{"formula": "TlBi2CuS4", "sg": "Cmc21", "xc": "r2SCAN", "total magnetic moment per atom [μ_B/atom]": 0.00}
{"formula": "Ba2TeF2", "sg": "I4/mmm", "xc": "r2SCAN+rVV10", "total magnetic moment per atom [μ_B/atom]": 0.00}
{"formula": "AgBr3Cs2", "sg": "No. 62", "xc": "r2SCAN+rVV10", "total magnetic moment per atom [μ_B/atom]": 0.00}
{"formula": "PbTi2SnO6", "sg": "P1", "xc": "r2SCAN+rVV10", "total magnetic moment per atom [μ_B/atom]": 0.00}
{"formula": "chalcopyrite AlCuSe2", "xc": "r2SCAN+rVV10", "total magnetic moment per atom [μ_B/atom]": 0.00}
{"formula": "Li3AgTe2", "sg": "Ia-3", "xc": "r2SCAN", "total magnetic moment per atom [μ_B/atom]": 0.00}
{"formula": "BaCeAs2", "sg": "R-3m", "xc": "r2SCAN+rVV10", "total magnetic moment per atom [μ_B/atom]": 0.00}
{"formula": "PdTl2", "sg": "No. 225", "xc": "r2SCAN+rVV10", "total magnetic moment per atom [μ_B/atom]": 0.00}
{"formula": "AsBeS3Tl", "sg": "No. 64", "xc": "r2SCAN+rVV10", "total magnetic moment per atom [μ_B/atom]": 0.00}
{"formula": "CaPtSi3", "sg": "I4mm", "xc": "r2SCAN", "total magnetic moment per atom [μ_B/atom]": 0.00}
{"formula": "Ca2Ir3Si", "sg": "R-3m", "xc": "r2SCAN", "total magnetic moment per atom [μ_B/atom]": 0.00}
{"formula": "IrLaSn2Zn", "sg": "No. 129", "xc": "r2SCAN", "total magnetic moment per atom [μ_B/atom]": 0.00}
{"formula": "CoPrSn3", "sg": "No. 107", "xc": "r2SCAN", "remark": "4f moments left out", "total magnetic moment per atom [μ_B/atom]": 0.00}
{"formula": "Ir9Na3Y8", "sg": "No. 123", "xc": "r2SCAN+rVV10", "total magnetic moment per atom [μ_B/atom]": 0.00}
{"formula": "LaY2O3Br3", "sg": "C2/m", "xc": "r2SCAN", "total magnetic moment per atom [μ_B/atom]": 0.00}
{"formula": "hexagonal GeO2", "xc": "r2SCAN", "total magnetic moment per atom [μ_B/atom]": 0.00}
{"formula": "CaGeO9Si3", "sg": "No. 188", "xc": "r2SCAN", "total magnetic moment per atom [μ_B/atom]": 0.00}
{"formula": "CaLaRh2Si2", "sg": "No. 129", "xc": "r2SCAN+rVV10", "total magnetic moment per atom [μ_B/atom]": 0.00}
{"formula": "Cu2Lu", "sg": "No. 139", "xc": "r2SCAN", "total magnetic moment per atom [μ_B/atom]": 0.00}
{"formula": "AlCa3P3", "sg": "No. 62", "xc": "r2SCAN", "total magnetic moment per atom [μ_B/atom]": 0.00}
{"formula": "N7Ti6", "sg": "No. 65", "xc": "r2SCAN", "total magnetic moment per atom [μ_B/atom]": 0.00}
{"formula": "As2EuPb2", "sg": "No. 164", "xc": "PBE", "total magnetic moment per atom [μ_B/atom]": 1.39}
{"formula": "RbGdO2", "sg": "R-3m", "xc": "r2SCAN", "total magnetic moment per atom [μ_B/atom]": 0.00}
{"formula": "LiLuO2", "sg": "No. 166", "xc": "r2SCAN", "total magnetic moment per atom [μ_B/atom]": 0.00}
{"formula": "BiClO2Zn", "sg": "No. 11", "xc": "r2SCAN+D4", "total magnetic moment per atom [μ_B/atom]": 0.00}
{"formula": "AsPdSc", "sg": "No. 186", "xc": "r2SCAN+rVV10", "total magnetic moment per atom [μ_B/atom]": 0.00}
{"formula": "beta-Ge3N4", "sg": "No. 176", "xc": "r2SCAN+rVV10", "total magnetic moment per atom [μ_B/atom]": 0.00}
{"formula": "C2ClLa2", "sg": "No. 12", "xc": "r2SCAN+rVV10", "total magnetic moment per atom [μ_B/atom]": 0.00}
{"formula": "Se4Tl2Zn3", "sg": "No. 115", "xc": "r2SCAN+rVV10", "total magnetic moment per atom [μ_B/atom]": 0.00}
{"formula": "F2TeTh", "sg": "No. 26", "xc": "r2SCAN+D4", "total magnetic moment per atom [μ_B/atom]": 0.00}
{"formula": "Ba2Ge2OS4Se2Zn", "sg": "No. 113", "xc": "r2SCAN", "total magnetic moment per atom [μ_B/atom]": 0.00}
{"formula": "Mo5N6", "sg": "No. 193", "xc": "r2SCAN", "total magnetic moment per atom [μ_B/atom]": 0.00}